Formula & Symmetry & Case & Method & Remark & Result \\
\hline
HfAuAl & P$\bar{6}$2m & (10$\bar{1}$0) surface plane, slab thickness = 5.8 Å & v2-sregTM & - & work function 3.97 eV \\
Ti6Al2C & Fm-3m & - & rev-vdW-DF2 & - & net magnetic moment 0.22 μB per atom \\
LaCo2Ga5 & Immm & (010) surface, 10.2 Å film & DFT (PBEsol) & - & surface energy 1.46 J/m² \\
TiCo$_2$Al$_2$ & - & (100)-oriented slab, thickness ≈ 11 Å, Ge substituted for the outermost Al & HSE06 hybrid DFT & - & calculated band gap 0.00 eV \\
In$_3$Al$_3$N$_2$As$_4$ & P3m1 & arsenic-site germanium (GeAs) (site 3 of 4), sublattice concentration 1/12 & r2SCAN meta-GGA & - & lattice constant a 3.887 Å; lattice constant c 19.27 Å; mean distance from the doped site to its 4 nearest neighbours 2.430 Å; change in volume per atom 0.029 % \\
Pt$_5$Cu$_3$ & R$\bar{3}$m & - & r2SCAN meta-GGA & - & lattice constant a 5.441 Å; lattice constant c 13.21 Å; density 17.16 g/cm³; mean distance to the nearest neighbour 2.704 Å; mean distance from Pt to its 12 nearest neighbours 2.712 Å \\
LaTiPO & P4/nmm & Zr substituting for La, 1 in 8 & WC & - & density of states within about 0.4 eV of the Fermi level 0.537 states/eV per atom \\
Ca$_4$La & R$\bar{3}$m & (11$\bar{2}$0) surface plane, slab thickness = 5.7 Å & HSE06 hybrid DFT & doubtful: it includes the strain energy of another functional's geometry & surface energy 0.57 J/m² \\
BaY$_2$O$_4$ & Fd$\bar{3}$m & neutral vacancy on the barium sublattice (VBa), 28-atom host supercell & DFT (PBEsol) & - & net spin moment of the cell 2 μB; largest spin moment on one atom 0.380 μB \\
Na$_2$SnF$_6$ & P$\bar{3}$1m & sodium-site mercury (HgNa), sublattice concentration 1/6 & r²SCAN+rVV10 & - & net spin moment of the cell 1 μB; largest spin moment on one atom 0.346 μB \\
InGaS$_2$ & P2$_1$/m & - & r²SCAN+rVV10 & - & volume 26.9 Å³ per atom \\
CoPt$_2$Cu & I4/mmm & - & DFT (PBEsol) & - & calculated band gap 0.00 eV \\